Computed values

formula & symmetry & functional & formation energy [eV/atom] \\
\hline
Bi2Mn3Si & P-6m2, #187 & r2SCAN+rVV10 & 0.00 \\